Simulation summary

r2SCAN+rVV10 run on CaMg8Y3 (P3m1), neutral Y vacancy (next to 3 Ca, 12 Mg and 1 Y), 36-atom cell, from the pure elements (remark: doubtful: it includes the strain energy of another functional's geometry) finished: energy of formation = 1.7 eV